Q: What does r2SCAN give for ScMnRh$_2$ intermetallic [No. 123]?
A: The C$_{11}$ is 261 GPa, the C$_{12}$ is 109 GPa, the C$_{13}$ is 111 GPa, the C$_{33}$ is 249 GPa, the C$_{44}$ is 80.9 GPa and the C$_{66}$ is 67.2 GPa.

Task: estimate the r²SCAN+rVV10 result for the vanadium molybdenum sulfide VMoS$_4$ [No. 187].
Answer: volume-normalised absorption cross-section of a small spherical particle in water over 400–700 nm 5.8 μm²/μm³ and volume-normalised absorption cross-section of a small spherical particle in water over 700–1350 nm 1.2 μm²/μm³